1. H interstitial in amorphous Ga$_2$O$_3$, simulation cell of 180 atoms, sample ID 4: DD-PBE0 + transition-state theory with r2SCAN prefactors (remark: a learned potential made the glass; the activation energy is too high, to judge by measurements) log10 of the diffusivity's Arrhenius prefactor in cm²/s (charge +1, 100 to 400 °C) -1.7
2. H_i defect in amorphous In-Ga oxide, cation ratio In:Ga = 1:2, simulation cell of 180 atoms, sample ID 4: HSE06 (relaxed in HSE06) + transition-state theory with r2SCAN prefactors (remark: a learned potential made the glass; the activation energy is too high, to judge by measurements) log10 of the diffusivity's Arrhenius prefactor in cm²/s (charge +1, 100 to 400 °C) -1.4
3. H interstitial in amorphous In-Ga-Zn-O (In:Ga:Zn = 5:1:3), simulation cell of 168 atoms, sample ID 2: r2SCAN + transition-state theory (remark: a learned potential made the glass; the activation energy is too high, to judge by measurements) log10 of the diffusivity's Arrhenius prefactor in cm²/s (charge +1, 100 to 400 °C) -0.5
4. H interstitial in amorphous In-Ga-Zn-O (In:Ga:Zn = 1:3:6), simulation cell of 154 atoms, sample ID 2: HISS + transition-state theory with r2SCAN prefactors (remark: a learned potential made the glass; the activation energy is too high, to judge by measurements) log10 of the diffusivity's Arrhenius prefactor in cm²/s (charge +1, 100 to 400 °C) -0.5
5. H interstitial in amorphous In-Ga-Zn-O (In:Ga:Zn = 4:1:1), simulation cell of 174 atoms, sample ID 4: HSE06 (relaxed in HSE06) + transition-state theory with r2SCAN prefactors (remark: a learned potential made the glass; the activation energy is too high, to judge by measurements) log10 of the diffusivity's Arrhenius prefactor in cm²/s (charge +1, 100 to 400 °C) -0.2
6. H_i defect in amorphous In-Ga oxide, cation ratio In:Ga = 1:1, simulation cell of 180 atoms, sample ID 8: HSE06 (relaxed in HSE06) + transition-state theory with r2SCAN prefactors (remark: a learned potential made the glass; the activation energy is too high, to judge by measurements) log10 of the diffusivity's Arrhenius prefactor in cm²/s (charge +1, 100 to 400 °C) -1.0
7. H interstitial in amorphous In-Ga-Zn-O (In:Ga:Zn = 2:1:1), simulation cell of 171 atoms, sample ID 1: HISS + transition-state theory with r2SCAN prefactors (remark: a learned potential made the glass; the activation energy is too high, to judge by measurements) log10 of the diffusivity's Arrhenius prefactor in cm²/s (charge +1, 100 to 400 °C) -1.4
8. a-InGaZnO$_4$ (cooled at 270 K/ps) with interstitial H, simulation cell of 168 atoms, sample ID 3: HISS + transition-state theory with r2SCAN prefactors (remark: a learned potential made the glass; the activation energy is too high, to judge by measurements) log10 of the diffusivity's Arrhenius prefactor in cm²/s (charge +1, 100 to 400 °C) -1.0